1. ScF3(100) surface at a six-coordinate site, reaction Sc* + F* + SiI4(g) → ScI* + SiFI3(g) at a top Sc atom (originally bonded to 6 F), 1.62 nm² supercell: ωB97M-V//r2SCAN+rVV10 (remark: not checked against measurements) reaction energy of the ligand's uptake -0.62 eV